Computed values

Q: What does r2SCAN+rVV10 give for the band of the antisymmetric N-H stretch of hydrogen-bonded NH2 bonded to Hf and Si (one mode per cell) at the reacting site after the step N-H* + HfCl4 → N-HfCl3* + HCl on β-Si3N4(0001) with NH2 and NH coverages of 6.0 and 6.0 nm⁻² (lateral cell size 1.5 nm²) (remark: such values missed their lab check in r2SCAN+rVV10; the product may have lower forms; rough for a hydrogen-bonded group)?
A: The 0→1 transition wavenumber (Morse oscillator estimate) is 3301 cm^-1.

Task: estimate the RPBE on r2SCAN geometries result for vacancy-mediated migration of Co in Mo3Al (Pm-3n, #223) (occupying the Mo lattice site, associated with a missing Mo atom) (remark: the same calculation in r2SCAN missed its lab check; an upper bound).
Answer: diffusion activation energy at constant vacancy concentration 2.36 eV

Task: estimate the r2SCAN with a full core hole result for an O atom (neighbours Zn at 1.98 Å (which has 4 O), In at 2.11 Å (6 O), In at 2.12 Å (5 O), Zn at 2.21 Å (5 O)) in amorphous In-Ga-Zn oxide (In:Ga:Zn = 3:2:1) (defect-free, quenched sample 6, 1 eV broadening, energy scale calibrated to ZnO's measured peak) (remark: such values missed their lab check; a learned potential made the glass).
Answer: O K-edge absorption onset at a cross section of 0.25 Mb 531.28 eV, center of mass of the O K-edge XAS spectrum between 528 and 548 eV 538.54 eV, energy of the 1st of 4 peaks in the oxygen K-edge X-ray absorption spectrum 532.6 eV, photon energy of O K-edge absorption peak 2 of 4 537.7 eV, photon energy at the 3rd of 4 O K-edge absorption maxima 541.8 eV and X-ray absorption peak energy Ep (O K edge, 4th of 4 peaks) 543.8 eV

Task: estimate the LC-ωPBE-D3(BJ)/SMD//B3LYP-D4 result for the aqueous cleavage of the Si-Cl bond of Si(SiH3)3-Cl (a cluster model of silicon after a halogen's etch) by OH⁻ (no further explicit waters, etchant at 1 mol/L, direct path with no adduct) (remark: this method missed its lab check; with so few waters the separated reactants lie too high, so the etchant seems too reactive).
Answer: complexation free energy at 25 °C (reactant complex minus separated reactants) 20.4 kJ mol⁻¹ and Gibbs free energy change from the separated reactants to the product complex at 25 °C -118.0 kJ mol⁻¹

Task: estimate the RPBE//rev-vdW-DF2 result for CH3C(CH3)NC(CH2)NCH(CH2)CH2 adsorbed on Ni/Si-terminated NiSi(010) (axes b < a < c) (remark: the same calculation in rev-vdW-DF2 missed its lab check; may include a sideways shift of the top layer, which this method favours).
Answer: formation energy relative to CH4(g), NH3(g) and H2(g) 9.98 eV

Q: What does hybrid DFT (HSE06) give for a Mg monovacancy complexed with Ga on the Mg site in magnesium oxide (Fm-3m, #225) (charge +2, spin 3/2, about C2v symmetry, nucleus: Mg with 6 O at 2.00 to 2.23 Å, 2.23 Å from the atom with the most spin, mean of 2 alike) (remark: the isotropic part lacks core polarization)?
A: The ²⁵Mg HFC principal component Aii (smallest in magnitude) is 1.32 MHz, the intermediate-magnitude principal value of the ²⁵Mg hyperfine tensor is 2.14 MHz and the magnesium-25 hyperfine interaction along the principal axis of strongest coupling is 2.14 MHz.

Task: estimate the hybrid DFT (HSE06) result for C on Si's site next to Ga on Si's site in 4H-SiC (P63mc) (4H polytype, charge 0, spin 1/2, on the hexagonal site of Si and the quasi-cubic site of Si, about Cs symmetry, nucleus: C with 1 C at 1.68 Å and 3 Si at 1.93 Å, 2.59 Å from the atom with the most spin).
Answer: isotropic HFCC for ¹³C 22.8 MHz, dipolar part of the ¹³C hyperfine interaction, (A∥ − A_iso)/2 5.31 MHz, net spin within the atom's Voronoi cell 0.047 electrons, s contribution to the site's PAW-sphere spin magnetisation 0.004 electrons and atomic p spin population ρp (PAW sphere) 0.029 electrons

Q: What does harmonic transition-state theory on rev-vdW-DF2 give for CH3CH2OH(ads) → CH3CHOH(ads) + H(ads) on Ru(0001) at a CO precoverage of 9.8 nm⁻² (simulation cell of 1.02 nm² in the surface plane) (remark: this method missed its lab check on clean surfaces' barriers; the barrier may be too high, as the path starts above the reactants' lowest state; any barrier to entering the layer is left out)?
A: The log10 of the unblocked reaction probability per gas-surface encounter at 300 °C (no blocking by the layer) is -6.4.

Q: What does optB88-vdW on rev-vdW-DF2 geometries give for an ordered monolayer of the thiol C2H6S (R-SH → RS* + H*, R = ethyl, H* on a surface anion) on clean rutile TiO2(110) (remark: this kind of calculation missed its lab check; sensitive to the slab's thickness; at one density or more, not every molecule is bonded to the surface; at one density or more, protons moved, so the layer isn't quite the equation's product)?
A: The optimal packing density among 2.61, 3.49 and 5.23 (lowest energy per molecule) is 2.61 molecules/nm².

Q: What does PBEsol on r2SCAN+rVV10 geometries give for a free-standing (001) film of 6 cation layers cut from polar orthorhombic (Pca21) HfO2 (polar axis c, 1×2 cell, with 2 × (OH⁻ added on the positive face and H⁺ added on the negative face), doped with 1 Y for Hf and 1 interstitial H per 52 Å² cell, dopants in the outermost cation layer at the polarization's positive face) (remark: the same calculation in r2SCAN+rVV10 missed its lab check; includes a rearrangement of a face with the dopants in the middle)?
A: The dopant segregation energy E_seg referenced to the film's middle layers (negative when segregation is favoured) is -0.890 eV per Y.

Task: estimate the rev-vdW-DF2 result for adsorbed MoF6 on bare Al(111) (coverage 0.91 × 10¹⁴ cm⁻², molecular state) (remark: at best metastable, as a reacted form is lower in r2SCAN+rVV10).
Answer: shortest F_ads–Al_surf bond distance 1.81 Å

Task: estimate the DFT (r2SCAN) result for an O atom (bonded to 2 Ga and 2 Zn; 3.35 Å from the defect) at an O vacancy (charge 0; the missing O was bonded to 2 Ga and 1 Zn; nearest metals Ga at 1.4 Å, Zn at 1.8 Å, Ga at 2.0 Å, Zn at 3.1 Å and Zn at 3.2 Å) in a-Ga-Zn-O (cation ratio Ga:Zn = 1:1) (remark: such values missed their lab check; a learned potential made the glass).
Answer: ¹⁷O quadrupole coupling C_Q (eQV_zz/h) 3.64 MHz and η (EFG) 0.64

Task: estimate the r2SCAN+rVV10 result for a top Mn atom (originally bonded to 5 Cl) carrying 2 PEt3 on MnCl2 surface with (10-14) orientation (lateral cell area of 1.58 nm²) (remark: a state may be metastable).
Answer: Bader charge of the Mn atom 1.29 e, total ligand charge from Bader analysis 0.26 e, Δz of the Mn atom (positive outward) 1.44 Å, shortest bond length between the Mn atom and the surface 2.40 Å and number of remaining Mn–surface bonds 2

Task: estimate the r2SCAN+rVV10 result for a Cl atom (in Cl3Zr; bonded to Zr; one of 3 alike) of the adsorbed product of the step Si-H* + ZrCl4 → Si-ZrCl3* + HCl on hydrogen-passivated Si0.5Ge0.5(100)-2×1 surface (one H on each dimer atom) (areal coverage of 0.82 per square nanometer) (remark: one random arrangement of the alloy; the product may have lower forms).
Answer: internuclear distance of the chlorine-zirconium bond 2.33 Å and Δz above the uppermost heavy atom of the adsorbate-free surface 2.3 Å

Q: What does DD-RSH-CAM give for Pd on the Ta site in B-tantalum pentoxide (remark: less sure for a partly filled d or f shell; a charge may not be stable)?
A: The transition level ε(-/2-) measured from the VBM is 2.79 eV, the transition level ε(-/2-) measured down from the CBM is 2.85 eV, the transition level ε(2-/3-) measured from the VBM is 3.02 eV and the transition level ε(2-/3-) measured down from the CBM is 2.62 eV.

Q: What does harmonic transition-state theory on r2SCAN+rVV10//rev-vdW-DF2 give for the surface reaction SiH2I2_ad → SiHI2_ad + H_ad on Si-terminated CoSi2(111) in the presence of 9.0 coadsorbed Cl per nm² (simulation cell of 1.12 nm² in the surface plane) (remark: the same calculation in rev-vdW-DF2 missed its lab check on clean surfaces' barriers; the surface itself rearranges; the layer rearranges into a higher form than its reference, and a lower one may exist; may include a further rebuilding of the surface)?
A: The log10 kf(200 °C) in s⁻¹ is -15.1, the log10 kf(300 °C) in s⁻¹ is -10.2, the log10 kf(400 °C) in s⁻¹ is -6.7, the log10 of the reverse rate constant in s⁻¹ at 300 °C, per site at unit coverages is -3.2 and the log10 of the unblocked reaction probability per gas-surface encounter at 300 °C (no blocking by the layer) is -23.9.

Task: estimate the HISS result for O at an interstitial site in amorphous In-Ga-Zn oxide (In:Ga:Zn = 2:1:1 at. ratio) (average over sites) (remark: a learned potential made the glass; not checked against measurements; it may sooner change its charge at most sites; a lower hop is often missed).
Answer: lowest single-hop barrier (charge -2, the spare oxide ion moves on) 0.96 eV and lowest single-hop barrier (charge 0, the O-O bond passes to another pair of O) 1.71 eV

Task: estimate the HSE06 on r2SCAN geometries result for an H atom (neighbours Ga at 1.59 Å (which has 3 O), Ga at 1.78 Å (4 O); nearest O at 2.31 and 2.48 Å) at an O vacancy holding two H (charge 0; as two H on metals; the missing O was bonded to 3 Ga; nearest metals Ga at 1.7 Å, Ga at 1.9 Å, Ga at 2.0 Å, Ga at 3.2 Å and Zn at 3.2 Å) in a-Ga-Zn-O (cation ratio Ga:Zn = 5:1) (remark: such values missed their lab check, which had only other elements; a learned potential made the glass; includes a lasting rearrangement of the glass).
Answer: ²H QCC (C_Q) 0.105 MHz and η (EFG) 0.12

Task: estimate the hybrid DFT (HSE06) result for Si at a substitutional site complexed with Be at a substitutional site in diamond (carbon) (charge -1, spin 1/2, about C3v symmetry, nucleus: C with 3 C at 1.52 Å and 1 Si at 1.75 Å, 1.75 Å from the atom with the most spin, mean of 3 alike).
Answer: isotropic HFCC for ¹³C 9.60 MHz, dipolar part of the ¹³C hyperfine interaction, (A∥ − A_iso)/2 2.24 MHz, net spin within the atom's Voronoi cell 0.017 electrons, s contribution to the site's PAW-sphere spin magnetisation 0.001 electrons and atomic p spin population ρp (PAW sphere) 0.007 electrons

Task: estimate the ωB97M-V/SMD//B3LYP-D4 result for the first transition state in the aqueous cleavage of the Si-H bond of Si(SiH3)3-H (a cluster model of silicon) by F⁻ (6 further explicit waters, etchant at 1 mol/L, associative path; at this point: Si-F forms).
Answer: Wiberg index of the scissile Si–H bond to the leaving group 0.91, net atomic charge of the silicon centre from intrinsic atomic orbitals 0.27 e, IAO atomic charge on the departing H atom -0.14 e and Wiberg bond index (WBI) for the incipient Si–F bond 0.20

Q: What does HSE06-D3(BJ)//r2SCAN+rVV10 give for the reaction Cd* + 2 F* + 2 HCl(g) → Cd vacancy + CdCl2(g) + 2 HF(g) at a top Cd atom (originally bonded to 7 F) on CdF2 surface with (111) orientation (lateral cell area of 1.50 nm²) (remark: r2SCAN+rVV10 missed its lab check on which materials etch)?
A: The overall reaction energy per atom removed is 2.38 eV.

Q: What does r2SCAN+rVV10 give for a single Nb atom adsorbed on clean ZrN(100) (remark: this method missed its lab check on barriers; the program warned about an electronic state)?
A: The ΔE_hop, easy direction is 1.253 eV.

Q: What does HSE06 ΔSCF on r2SCAN geometries give for a Ge monovacancy complexed with Hf on the Ge site in alpha-quartz germanium dioxide (charge 0, atom: O with 2 O at 1.41 to 1.50 Å and 1 Hf at 2.74 Å, part of the defect) (remark: such values missed their lab check)?
A: The binding-energy shift of the O 1s photoemission peak from its position in the defect-free material is 3.85 eV.

Q: What does hybrid DFT (HSE06) give for N on O's site next to Sc on Hf's site in monoclinic HfO2 (P21/c) (charge -1, spin 1/2, on the O site with 4 Hf at a mean 2.20 Å, about C1 symmetry, nucleus: O with 3 Hf at 2.04 to 2.16 Å, 2.78 Å from the atom with the most spin) (remark: this charge is never the stable one)?
A: The atomic p spin population ρp (PAW sphere) is 0.027 electrons.